formula  symmetry  case  method  remark  result  measured
defect chalcopyrite CdAl2Te4  I-4  substitutional lead impurity at the aluminum site (PbAl) (site 2 of 2), sublattice concentration 1/10  PET-OMat-S+D3(BJ) (machine-learned potential)  -  substitution energy 1.3 eV  -
niobium aluminum telluride (Nb4AlTe8)  F-43m  (001) surface, 16.9 Å slab  DFT (PBE)  -  density of states within about 0.2 eV of the Fermi level 0.528 states/eV per atom  -
body-centered cubic Mo  -  (110) surface, 11.1 Å slab  WC  doubtful: it includes the strain energy of another functional's geometry  surface energy 3.2 J/m²  Mo (Im-3m): mean surface energy = 1.96 J/m² (solid-vapor, at the melting point)
ordered W0.5Mo0.5S0.5Te1.5  Cm  2D sheet, number of layers: 1  HSE06@PBE  doubtful  electron affinity 3.6 eV  -
ordered CoGe0.5Si0.5  P2_1  (100) surface, 9.1 Å slab  PW91  -  work function 4.4 eV  -
rocksalt ScN  -  -  DFT (PBE)  -  shear modulus (Hill average) 154.6 GPa; Young's modulus (Hill average) 368.3 GPa; elastic constant C11 386.4 GPa; elastic constant C12 105.1 GPa; elastic constant C44 164.6 GPa; Poisson's ratio (Hill average) 0.191  -
PtPdGe2  Pmn21  (100) surface, 7.4 Å film  DFT (PBE)  -  surface energy 1.1 J/m²  -
ordered HgS0.5Se0.25Te0.25  Cm  (010) surface, 6.5 Å slab  DFT (PBEsol)  -  mean distance to the nearest neighbour 2.550 Å; distance between the film's outermost nuclei 5.019 Å; shortest distance between two atoms 2.461 Å  -
rocksalt ZnO  -  (110) surface, 9.0 Å slab  PBEsol+D3(BJ)  -  surface energy 2.4 J/m²  -
ordered Sn0.75Si0.25SSe  -  2D sheet  DFT (r2SCAN)  -  calculated band gap 1.0 eV  -
ordered Cd0.5Zn0.5Se0.5Te0.5  R3m  -  PET-OMAD-S (machine-learned potential)  -  volume 28 Å³ per atom  -
delta1-MoN  -  -  DFT (PBEsol)  -  density of states within about 0.2 eV of the Fermi level 0.554 states/eV per atom; mean Fermi velocity 6.191 10⁵ m/s  -